When MgMo2O2(PO4)2 (P-1) is calculated with r2SCAN+U, the E_f is -2.42 eV atom⁻¹. When Sr2RhGa2 (C2/m, No. 12) is calculated with DFT (r2SCAN), the E_f is -0.56 eV atom⁻¹. We ran DFT (r2SCAN) on SmNiSb (F-43m, No. 216) and found that its E_f is -0.98 eV atom⁻¹. We ran DFT (r2SCAN) on BaPdAu (P-6m2, No. 187) and found that its E_f is -0.69 eV atom⁻¹. When Ca6Ag5Au (Cmmm, No. 65) is calculated with DFT (r2SCAN), the E_f is -0.37 eV atom⁻¹. We ran r2SCAN+rVV10 on C4H7ONICl (P-1, No. 2) and found that its E_f is -0.30 eV atom⁻¹. We ran DFT (r2SCAN) on Mo2Ni3Ir4 (C2/m) and found that its E_f is -0.17 eV atom⁻¹. We ran DFT (r2SCAN) on Mg2Au9Zn3 (C222, No. 21) and found that its E_f is -0.27 eV atom⁻¹. We ran r2SCAN+U on AgMnIrCl6 (P-31c, No. 163) and found that its E_f is -0.98 eV atom⁻¹. When RaH2Br4 (Fdd2, No. 43) is calculated with r2SCAN+rVV10, the E_f is -1.17 eV atom⁻¹. When Sc5MgBi3 (P6_3/mcm, No. 193) is calculated with DFT (r2SCAN), the E_f is -0.52 eV atom⁻¹. We ran r2SCAN+rVV10 on C26H39Cl2N2O4Y (C2) and found that its E_f is -0.30 eV atom⁻¹. We ran DFT (r2SCAN) on ScNbRu2 (P4/mmm, No. 123) and found that its E_f is -0.57 eV atom⁻¹. When Nd3UO6Cl3 (P63/m) is calculated with DFT (r2SCAN), the E_f is -3.36 eV atom⁻¹. When Ti6RhIr (Cmmm, No. 65) is calculated with DFT (r2SCAN), the E_f is -0.51 eV atom⁻¹. We ran r2SCAN+rVV10 on EuZnSb2 (P4/nmm, No. 129) and found that its E_f is -0.71 eV atom⁻¹.